Al0.75Sc0.25N in the flat-layer P6_3/mmc-type hexagonal structure (planarity imposed), with Mg on 8.33% and Zr on 8.33% of cation sites, unstressed, disorder represented by a single Al28Sc12Zr4Mg4N48 quasirandom cell; GGA-PBEsol (remark: not checked against measurements); unit-cell dimension a 3.462 Å; lattice constant c 4.321 Å
TiO2:In,H (rutile, 2 In_Ti + 2 H_i in 8 f.u.), most favorable arrangement found, cell and ions relaxed, space group Pm, axes referred to ideal rutile, a ≤ b; r²SCAN+rVV10 (remark: not checked against measurements; another form of the cell is lower in this method); length of lattice vector a 4.564 Å; unit-cell edge length b 4.818 Å; lattice parameter c 3.055 Å; unit-cell volume per formula unit (V/Z) 33.55 Å3; maximum deviation of the cell angles from 90° 2.8 degrees
Zn0.67Mg0.33O with 4.17% cation-site Be doping in the layered-hexagonal (h-BN-type) phase, layers held planar, unstressed, disorder represented by a single Zn30Mg16Be2O48 quasirandom cell; DFT-LDA (remark: not checked against measurements); unit-cell dimension a 3.372 Å; lattice constant c 4.321 Å
rutile TiO2/GeO2 (101) superlattice, alternating 1 and 3 cation planes, zero stress, space group P21/c, ideal rutile axes; r²SCAN+rVV10 (remark: not checked against measurements); length of lattice vector a 4.438 Å; unit-cell edge length b 4.441 Å; lattice parameter c 2.909 Å; unit-cell volume per formula unit (V/Z) 28.67 Å3; maximum deviation of the cell angles from 90° 0.2 degrees
SrZrO3 (perovskite, 8 f.u.) with 1 Y-for-Zr and 1 Nb-for-Zr substitutions, lowest-energy configuration found, zero stress, space group P-1, pseudocubic axes with a ≤ b ≤ c; DFT-LDA (remark: not checked against measurements); length of lattice vector a 4.051 Å; unit-cell edge length b 4.063 Å; lattice parameter c 4.067 Å; unit-cell volume per formula unit (V/Z) 66.94 Å3; ⟨B–X–B⟩ angle (B = octahedral cation, X = bridging anion) 153.6 degrees; maximum deviation of the cell angles from 90° 0.7 degrees
Nd-doped polar orthorhombic ZrO2 (Pca2₁) with Nd on 6.25% of cation sites and charge-compensating vacancies on 1.56% of O sites, (111) film, in-plane biaxial strain +2%, a single quasi-random Zr30Nd2O63 configuration; r²SCAN (remark: not checked against measurements); unit-cell dimension a 5.353 Å; cell parameter b 5.140 Å; lattice constant c 5.166 Å
ZnO:Ga with compensating cation vacancies, layered hexagonal with the layers fixed flat, cation-site fractions 8.33% Ga and 4.17% vacant, unstressed, disorder represented by a single Zn42Ga4O48 quasirandom cell; r²SCAN+rVV10; unit-cell dimension a 3.408 Å; lattice constant c 4.421 Å
Zn0.67Mg0.33O:Al with compensating cation vacancies, layered hexagonal with the layers fixed flat, cation-site fractions 8.33% Al and 4.17% vacant, unstressed, disorder represented by a single Zn26Mg16Al4O48 quasirandom cell; r²SCAN (remark: not checked against measurements); unit-cell dimension a 3.418 Å; lattice constant c 4.324 Å
cubic rocksalt (B1) ZnS with 33.3% calcium substitution on the cation sublattice, unstressed, disorder represented by a single Zn32Ca16S48 quasirandom cell; r²SCAN+rVV10 (remark: not checked against measurements); unit-cell dimension a 5.348 Å